compound; space group; system; theory; remark; result; expt.
NdScOS2; P4/nmm; -; MACE-MPA-0 (machine-learned potential); -; "VRH shear modulus G 40.17 GPa; Young's modulus (Voigt–Reuss–Hill average) 103.1 GPa; c11 145.2 GPa; c12 47.89 GPa; c13 46.74 GPa; c33 142.9 GPa"; -
ordered Cd0.75Zn0.25Se0.5Te0.5; R3m; -; PET-OMat-S (machine-learned potential); -; "VRH shear modulus G 15.44 GPa; Young's modulus (Voigt–Reuss–Hill average) 41.09 GPa; c11 64.85 GPa; c12 29.80 GPa; c13 25.64 GPa; c33 72.01 GPa"; -
CoAs2O6; P-31m; -; optPBE-vdW; -; "VRH shear modulus G 70.60 GPa; Young's modulus (Voigt–Reuss–Hill average) 183.0 GPa; c11 324.5 GPa; c12 151.7 GPa; c13 70.00 GPa; c33 192.5 GPa"; -
Mg4Ta2O9; P3c1; -; MACE-MPA-0 (machine-learned potential); -; "VRH shear modulus G 81.05 GPa; Young's modulus (Voigt–Reuss–Hill average) 206.7 GPa; energy relative to the P-3c1 ordering with 50% unlike pairs 24.25 meV atom⁻¹; VRH Poisson's ratio 0.275; longitudinal wave velocity of the polycrystalline aggregate 6.620 km s⁻¹; polycrystalline shear wave velocity 3.687 km s⁻¹"; -
Ni2Mn; P-3m1; -; MEAM (force field); "not the ground state; doubtful"; "VRH shear modulus G 68.60 GPa; Young's modulus (Voigt–Reuss–Hill average) 181.9 GPa; VRH Poisson's ratio 0.326; longitudinal wave velocity of the polycrystalline aggregate 5.671 km s⁻¹; polycrystalline shear wave velocity 2.883 km s⁻¹; Debye temperature Θ_D from the average sound velocity 425.4 K"; -
Hg5ZnS4Te2; P3m1; -; PET-MAD-S 1.6+D3(BJ) (machine-learned potential); -; "VRH shear modulus G 13.80 GPa; Young's modulus (Voigt–Reuss–Hill average) 38.06 GPa; c11 67.20 GPa; c12 42.84 GPa; c13 39.77 GPa; c33 97.14 GPa"; -
Cs2LuScSe4; R-3m; -; SevenNet-0 (machine-learned potential); -; "VRH shear modulus G 18.51 GPa; Young's modulus (Voigt–Reuss–Hill average) 47.41 GPa; c11 61.55 GPa; c12 21.76 GPa; c13 22.34 GPa; c33 68.44 GPa"; -
pyrite PtP2; -; -; DFT-PBEsol; -; "VRH shear modulus G 125.0 GPa; Young's modulus (Voigt–Reuss–Hill average) 309.5 GPa; c11 430.5 GPa; c12 79.75 GPa; c44 99.43 GPa"; -
Mn3Co3Ni2; Immm; -; DFT-r2SCAN; doubtful; "VRH shear modulus G 79.23 GPa; Young's modulus (Voigt–Reuss–Hill average) 205.0 GPa; VRH Poisson's ratio 0.293; longitudinal wave velocity of the polycrystalline aggregate 5.766 km s⁻¹; polycrystalline shear wave velocity 3.118 km s⁻¹; Debye temperature Θ_D from the average sound velocity 456.5 K"; -
HgGa2O2Se2; P1; -; DFT-r2SCAN; -; "VRH shear modulus G 22.50 GPa; Young's modulus (Voigt–Reuss–Hill average) 58.98 GPa; VRH Poisson's ratio 0.311; longitudinal wave velocity of the polycrystalline aggregate 3.617 km s⁻¹; polycrystalline shear wave velocity 1.895 km s⁻¹"; -
CO2; P42/mnm; -; rVV10; -; "VRH shear modulus G 4.58 GPa; Young's modulus (Voigt–Reuss–Hill average) 11.90 GPa; c11 11.32 GPa; c12 8.66 GPa; c13 8.89 GPa"; CO2 (solid, Pa-3): Young's modulus 13.12 GPa (80 K)
InAl3STe5; Cm; on the lattice of InSb3STe5; rVV10; doubtful: a control may not isolate what it is meant to, or may not be quite as described; "VRH shear modulus G 9.79 GPa; Young's modulus (Voigt–Reuss–Hill average) 24.74 GPa"; -